DFT results

| formula | symmetry | functional | result |
|---|---|---|---|
| Ti2Pd9Zn | P4/mmm | DFT (r2SCAN) | nearest neighbours (Ti–Pd) 2.67 Å; nearest neighbours (Pd–Pd) 2.73 Å; nearest neighbours (Pd–Zn) 2.76 Å |
| Cd3O2 | Cc | DFT (r2SCAN) | nearest neighbours (Cd–O) 2.17 Å |
| CsTaV2O8 | P2_1/m | DFT (r2SCAN) | nearest neighbours (V–O) 1.60 Å; nearest neighbours (Ta–O) 1.92 Å; nearest neighbours (Cs–O) 3.04 Å |
| Sc3Mn2Ga6 | Pnma | DFT (r2SCAN) | nearest neighbours (Mn–Ga) 2.43 Å; nearest neighbours (Sc–Ga) 2.72 Å |
| Ta4Ru5Al | P4/mmm | DFT (r2SCAN) | nearest neighbours (Ru–Al) 2.64 Å; nearest neighbours (Ta–Ru) 2.67 Å |
| Na[B(OH)3][B3O3F2(OH)2] | P-1 | DFT (r2SCAN) | nearest neighbours (H–O) 0.98 Å; nearest neighbours (B–O) 1.36 Å; nearest neighbours (B–F) 1.41 Å; nearest neighbours (Na–F) 2.25 Å |
| CrCo14Ni | P4/mmm | DFT (r2SCAN) | nearest neighbours (Co–Co) 2.47 Å; nearest neighbours (Co–Ni) 2.49 Å; nearest neighbours (Cr–Co) 2.49 Å |
| La6InSe5 | C2/m | r2SCAN+rVV10 | nearest neighbours (La–Se) 3.04 Å; nearest neighbours (La–In) 3.13 Å |